DFT results

Ba3As2O8 (R-3m) by r²SCAN → heat of formation -2.52 eV per atom [experiment: formation enthalpy -3421.7 kJ/mol (298.15 K)]
GaGeS (R-3m) by r²SCAN+rVV10 → volume per atom 22.1 Å^3/atom